DFT results

HISS predicts that MgNi2Te3 (P6_322) (+1.6% biaxial (0001) strain at constant perpendicular cell length) has a computed band gap of 0.00 eV. MN12-SX predicts that YRu (Pm-3m) has a computed band gap of 0.00 eV. r2SCAN+D3(BJ) predicts that HfSnSe4 (P-3m1) (+2% biaxial (0001) strain at constant perpendicular cell length) has a computed band gap of 0.75 eV. r2SCANh gives Ag2HfSO6 (Fm-3m) a computed band gap of 3.56 eV. PBEsol0 gives InGa4P3Sb2 (Imm2) (uniaxially strained by +0.8% along [001]) a computed band gap of 1.30 eV. HSE06 predicts that Cd4Ag4Bi3Sb (I4mm) has a computed band gap of 0.00 eV. rSCAN gives LaNiCuSi2 (P4/nmm) ((001)-plane biaxial strain: +1%) a computed band gap of 0.00 eV. HSE06 predicts that Cd2In3MnS8 (R-3m) has a computed band gap of 0.00 eV. TASK gives CH7Ga3O (P-1) (-3.6% biaxial strain in the (010) plane) a computed band gap of 3.49 eV. M06 predicts that titanite-type CaSi2O5 has a computed band gap of 7.83 eV. vdW-DF-C09 predicts that Zr2Cr2CN3 (Imm2) (spins ferromagnetic) has a computed band gap of 0.00 eV. r2SCAN+D3(BJ) gives C4H8N2O2Se (P-1) (+1% biaxial (010) strain at constant perpendicular cell length) a computed band gap of 2.60 eV. MS0 gives CsAgS3 (C2/c) a computed band gap of 2.02 eV. HISS predicts that xenon (Xe) (R-3m) (at 4 GPa) has a computed band gap of 8.12 eV. As measured, Xe (solid, Fm-3m) at ambient pressure has a band gap of 9.33 eV. HSE06+D3(BJ) predicts that C6H8N2O2Se (P2_1/c) (using the C6H8N2O2S cell parameters) has a computed band gap of 3.76 eV. r²SCAN gives Sn3PtS7Te (R3m) a computed band gap of 0.60 eV. BLYP gives Ni7Pt2 (P-62m) a computed band gap of 0.00 eV. PBEsol gives LiPd2In (Fm-3m) a computed band gap of 0.00 eV. HSE06 gives InB3P4 (P-4m2) a computed band gap of 0.66 eV. HSE06+D3 predicts that C4H9NO4Se (Pc) (at 2 GPa) has a computed band gap of 5.09 eV. BEEF-vdW gives BaMg2 (C2/c) a computed band gap of 0.00 eV. HSE06 predicts that RhIn3 (P4_2/mnm) has a computed band gap of 0.00 eV. PBEsol predicts that Ba2Cu3O5 (Immm) has a computed band gap of 0.00 eV. HSEsol gives NbAl5 (R32) a computed band gap of 0.00 eV.